Calculated properties

MgHf2Pt2 in P4/mbm, (111) surface by r²SCAN → specific surface energy 1.73 J/m^2
MgZr₂N₃ in #62 by r²SCAN → modulus of rigidity (G) 168 GPa, Young's modulus 404 GPa